DFT results

Compound; Space group; System; Theory; Remark; Result
cubic sodium selenoantimonate; -; -; r2SCAN+rVV10 and r2SCAN; -; "centre wavenumber of the strongest Raman band 206 cm⁻¹; percentage of the total Raman spectral area in the strongest line 59; scattering efficiency per unit path length and solid angle of the strongest Raman peak 6800 ×10⁻⁹ per cm per sr; total Raman scattering efficiency S 11000 ×10⁻⁹ per cm per sr; isotropic average of the electronic dielectric tensor 5.45"
chromium tin selenide Cr₄SnSe₈; F4̄3m; absolute temperature 300 K; DFT-r2SCAN; -; "cubic anharmonic force as a percentage of the harmonic force at classical thermal displacements 18; four-phonon percentage of the total scattering rate of heat-carrying phonons 3; wave-like tunneling share of κL in percent 2"
palladium metaarsenate; P3̄1m; -; PBEsol+U; without LO-TO splitting; maximum zone-center phonon frequency (no LO-TO splitting) 723 cm⁻¹
Lu(SeO₃)F; P2₁/m; -; DFT-r2SCAN; -; "strongest infrared line wavenumber 660 cm⁻¹; intensity of the strongest IR band 899 km/mol; infrared intensity sum 3121 km/mol; highest longitudinal-optic (LO) polar mode frequency 907 cm⁻¹"
TiP₂O₆F₂; P3̄; -; r2SCAN+rVV10; -; "√⟨u_c²⟩ of F at 298 K 0.105 Å; r.m.s. amplitude of thermal vibration of F transverse to the c-axis at T = 298 K 0.139 Å"
yttrium cobalt carbide YCoC; P4₂/mmc; absolute temperature 600 K; DFT-r2SCAN; -; "cubic anharmonic force as a percentage of the harmonic force at classical thermal displacements 21; four-phonon percentage of the total scattering rate of heat-carrying phonons 19; wave-like tunneling share of κL in percent 2"
BaPbSi₂O₆; Cmcm; conduction-band electrons; r2SCAN + SOC; -; "Seebeck coefficient S at T = 600 K and doping concentration 1e+18 cm⁻³ -694 μV/K; Seebeck coefficient S at T = 600 K and doping concentration 1e+19 cm⁻³ -495 μV/K; Seebeck coefficient S at T = 600 K and doping concentration 1e+20 cm⁻³ -297 μV/K; Seebeck coefficient S at T = 600 K and doping concentration 1e+21 cm⁻³ -99 μV/K"
CdIn2GeAs4; I-42m; -; r2SCAN+rVV10; -; "√⟨u_c²⟩ of As at 298 K 0.104 Å; r.m.s. amplitude of thermal vibration of As transverse to the c-axis at T = 298 K 0.100 Å"